We ran PET-OMAD-S (machine-learned potential) on Ta3V3B4 in #10 and found that its K0 is 243 GPa. When B2 MgAg in Pm-3m is calculated with DFT-r2SCAN, the K0 is 70 GPa. In the lab, it shows a bulk modulus of 68.6 GPa (beta', single crystal, 77 K, from single-crystal elastic constants). We ran DFT-PBEsol on CdO in F-43m and found that its K0 is 105 GPa. Experiment gives CdO (halite, Fm-3m) a bulk modulus of 148 GPa (static compression). When Ag3In2BiO6 in #12 is calculated with DFT-PBEsol, the K0 is 114 GPa. We ran PET-OMat-S+D3(BJ) (machine-learned potential) on SnPt3S8 in #164 and found that its K0 is 58 GPa. When AlB2N2P in #44 is calculated with PET-MAD-S 1.6 (machine-learned potential), the K0 is 123 GPa. When InGa2AlO6 in #146 is calculated with DFT-PBEsol, the K0 is 205 GPa. When Ge4SnSiN8 in #6 is calculated with PET-OMAD-S (machine-learned potential), the K0 is 142 GPa.